HfPt$_8$(100) (I4/mmm), 16.8 Å thick layer by PBEsol => surface energy γ 2.46 J/m²
CdZn3O4 (P21), neutral Cd interstitial, 32-atom cell, from the pure elements by r²SCAN => formation enthalpy 1.94 eV
Fe2IrRh6 (C2/m), (100) surface, 12.4 Å film by PBEsol => surface energy γ 2.64 J/m²
NaMgSb(001) (P4/nmm), 7.6 Å thick layer by LDA => computed band-gap energy 1.21 eV